{"formula": "alpha-Sn", "sg": "Fd-3m", "case": "1 GPa", "xc": "WC", "density of states within about 0.2 eV of the Fermi level [states/eV per atom]": 0.059}
{"formula": "orthorhombic ordered Ba0.5Sr0.5ZrO3", "sg": "Amm2", "xc": "MACE-MPA-0 (machine-learned potential)", "volume [Å³/atom]": 15.0}
{"formula": "trigonal ordered W0.5Mo0.5S1.75Se0.25", "sg": "P3m1", "case": "1.5 GPa", "xc": "r²SCAN+D3(BJ)", "change in volume [%]": -2.800}
{"formula": "trigonal YbReMnSb2 (ytterbium rhenium manganese antimonide)", "sg": "P3m1", "case": "1 GPa", "xc": "DFT-PBE", "remark": "4f levels left out", "calculated band gap [eV]": 0.00}
{"formula": "trigonal PbSi11 (lead silicide)", "sg": "P3m1", "xc": "GFN1-xTB (tight binding)", "density of states within about 0.4 eV of the Fermi level [states/eV per atom]": 0.194, "shear modulus (Hill average) [GPa]": 32.21, "Young's modulus (Hill average) [GPa]": 83.86, "elastic constant C11 [GPa]": 116.2, "elastic constant C12 [GPa]": 45.08, "elastic constant C13 [GPa]": 45.21}
{"formula": "InTaO3", "sg": "R32", "xc": "CHGNet 0.3.0 (machine-learned potential)", "elastic constant C11 [GPa]": 121.6, "elastic constant C12 [GPa]": 95.68, "elastic constant C13 [GPa]": 81.18, "elastic constant C33 [GPa]": 161.2, "elastic constant C44 [GPa]": 26.06}
{"formula": "rhombohedral ordered Ta0.25Nb0.75N", "sg": "R-3m", "xc": "DFT (LDA)", "volume [Å³/atom]": 10.4}
{"formula": "V3Al2N", "sg": "P4132", "case": "+3% biaxial strain in the (001) plane, other dimensions held", "xc": "LAK", "density of states within about 0.4 eV of the Fermi level [states/eV per atom]": 0.573}
{"formula": "orthorhombic ordered CuAl0.5Ga0.5O2", "sg": "Imm2", "case": "(001) in-plane biaxial strain of +1%, no out-of-plane cell relaxation", "xc": "DFT-r2SCAN", "electron effective mass [m_e]": 0.55}
{"formula": "tetragonal KScHf2O6 (potassium scandium hafnium oxide)", "sg": "P4/mmm", "xc": "DFT-r2SCAN", "hole mass (harmonic mean over directions) [m_e]": 1.293}
{"formula": "trigonal Ta2Nb3CN4", "sg": "P3m1", "xc": "DFT-r2SCAN", "density of states within about 0.2 eV of the Fermi level [states/eV per atom]": 0.279}
{"formula": "RbZnVF6", "sg": "Imma", "xc": "PBE+U", "magnetic moment [μB/atom]": 0.22}
{"formula": "monoclinic In4Al2N5Sb", "sg": "Cm", "xc": "PET-MAD-S 1.6 (machine-learned potential)", "volume [Å³/atom]": 17.0}
{"formula": "tetragonal TaO2F", "sg": "P4_2/mmc", "xc": "SCAN", "calculated smallest direct gap [eV]": 2.825, "measured": "TaO2F (Pm-3m): optical gap 4.1 eV (powder, diffuse reflectance)"}
{"formula": "CrOCl", "case": "sheet", "xc": "DFT-r2SCAN", "remark": "without LO-TO splitting", "highest zone-center phonon [cm-1]": 621}
{"formula": "orthorhombic MnCo7 intermetallic", "sg": "Cmm2", "xc": "DFT-PBE", "volume [Å³/atom]": 11.1}